First-principles data

Formula, Symmetry, Functional, Result
La2Yb2Se5S, Cm, r²SCAN, mean S–neighbor distance (2 nearest neighbors) 2.719 Å; mean Se–neighbor distance (2 nearest neighbors) 2.786 Å
Si2SO3, C2, HSE, mean S–neighbor distance (2 nearest neighbors) 2.109 Å; mean O–neighbor distance (2 nearest neighbors) 1.618 Å